Calculated properties

1. Sn$_3$O$_4$ [Aea2]: DFT-r2SCAN ρ$_{calc}$ 5.94 g/cm³, decomposition energy ΔE$_d$ (compound minus competing phases) 23 meV atom⁻¹, energy of cohesion 4.60 eV atom⁻¹